Computed values

* amorphous Al2O3 on amorphous InGaZnO4, Al atom (bonded to 4 O at 1.73 to 1.82 Å; 3.0 Å from the defect's centre; 5.4 Å into the amorphous Al2O3 from the interface) at In on Al's site (charge 0; 5.1 Å into the amorphous Al2O3 from the interface) in a stack: PBEsol ΔSCF on HSE06 geometries (remark: atoms' shifts narrowly missed their lab check; one small model of the interface; the frozen core made Al's shifts 12% off in test molecules) Al 2p core-level shift (CLS) referenced to the same atom in the defect-free cell 0.35 eV, initial-state contribution to the Al 2p core-level shift relative to the same atom without the defect 0.40 eV, final-state (screening) contribution to the Al 2p binding energy shift relative to the same atom in the defect-free structure -0.05 eV
* Al$_2$O$_3$ film on the GaN(0001) substrate, Al atom (bonded to 1 H at 1.66 Å and 5 O at 1.80 to 2.01 Å; bonded to the added H; 3.6 Å into the amorphous Al2O3 from the interface at the N face (000-1) of GaN) at interstitial H (charge -1; 3.2 Å into the amorphous Al2O3 from the interface at the N face (000-1) of GaN) in a stack: HSE06 ΔSCF (remark: atoms' shifts narrowly missed their lab check; one small model of the interface; the glass has partly ordered; includes a wider rearrangement of the stack; the frozen core made Al's shifts 12% off in test molecules) Al 2p core-level shift (CLS) referenced to the same atom in the defect-free cell -0.91 eV